First-principles data

We ran LDA on ScIr2Ga (#225) and found that its frequency of the lowest Γ-point optical mode (negative values denote imaginary frequencies) is 161.7 cm-1.

We ran r2SCAN on MgV2S6 (#12) and found that its frequency of the lowest Γ-point optical mode (negative values denote imaginary frequencies) is 86.61 cm-1.